First-principles data

1. Ca2Hg3Sn (R-3m): SevenNet-0 (machine-learned potential) V/N 27.4 A^3/atom
2. Ta2O5 (tantala) (Cmmm): DFT-PBEsol energy difference ΔE with respect to the C2/c phase 7.84 meV per atom
3. Mn3NiCu2Al6 (P2/m): SevenNet-0 (machine-learned potential) B0 109 GPa
4. In4As3P (P-43m), +2.25% uniaxial strain along [001]: AM05 elastic strain energy 2.131 meV per atom, axial stress under uniaxial loading (tensile positive) 1.194 GPa